DFT results

metal-insulator-metal stack of monoclinic (010) ZrO2 with (001) TiN electrodes and an additional oxygen dose of 5.5 × 10¹⁴ atoms/cm², O atom (bonded to 1 Ti at 1.77 Å and 1 Zr at 1.99 Å with an angle of 143°; 3.9 Å from the defect's centre; 1.8 Å into the monoclinic ZrO2(010) from the electrode's outer plane) at Al on Zr's site (3.4 Å into the monoclinic ZrO2(010) from the electrode's outer plane) in a stack by r²SCAN ΔSCF (remark: atoms' shifts narrowly missed their lab check; one small model of the interface; includes a wider rearrangement of the stack; atoms move off their sites) -> ΔBE (O 1s, same atom, with defect minus without) -0.67 eV
amorphous In-Ga-Zn oxide (In:Ga:Zn = 2:1:1), O atom (neighbours Ga at 1.94 Å (which has 5 O), Zn at 1.98 Å (4 O), In at 2.29 Å (5 O), In at 2.33 Å (5 O); 2.51 Å from the defect) at an O vacancy holding one H (charge +1; as H on metal; the missing O was bonded to 1 In, 1 Ga and 1 Zn; nearest metals Ga at 1.7 Å, Zn at 2.1 Å, In at 2.1 Å, In at 3.6 Å and In at 3.8 Å) by HSE06 ΔSCF on r²SCAN geometries (remark: not checked against measurements; a learned potential made the glass; without the cell's charged background, about 0.2 eV higher per unit of positive charge) -> E_B(O 1s) − ⟨E_B(O 1s, defect-free film)⟩ -0.08 eV